Simulation summary

[DFT-r2SCAN] Li4TiSe4 in I-42m: formation energy = -1.37 eV per atom
[DFT-r2SCAN] IrCu2Zn6 in P-3m1: formation energy = -0.10 eV per atom
[DFT-r2SCAN] La5Ag2Sn in I4/mcm: formation energy = -0.40 eV per atom
[DFT-r2SCAN] Ir5In3 in Cmmm: formation energy = 0.02 eV per atom
[r²SCAN+rVV10] CdSb2 in P-3m1: formation energy = 0.05 eV per atom
[DFT-r2SCAN] MnRh2Ga4 in P4/mmm: formation energy = -0.51 eV per atom
[DFT-r2SCAN] EuAu2In4 in Pnma: formation energy = -0.52 eV per atom
[r²SCAN+rVV10] K6SnBr8 in R-3: formation energy = -1.72 eV per atom
[r²SCAN+rVV10] C15H24CrN3 in R3: formation energy = 0.05 eV per atom
[DFT-r2SCAN] Sr2Rh2Al in C2/c: formation energy = -0.54 eV per atom
[DFT-r2SCAN] La2Co9Al in Cmmm: formation energy = -0.03 eV per atom
[r²SCAN+rVV10] C12H10Cl2N4Zn in C2/c: formation energy = -0.15 eV per atom
[r²SCAN+U] BaMn(PO4)2 in C2/m: formation energy = -2.63 eV per atom
[r²SCAN+rVV10] Pb3SnBr6Cl2 in C2/m: formation energy = -1.04 eV per atom
[r²SCAN+rVV10] TlAg2RhBr6 in R-3: formation energy = -0.55 eV per atom
[r²SCAN+rVV10] Tl4Ac3ScS8 in R-3m: formation energy = -1.64 eV per atom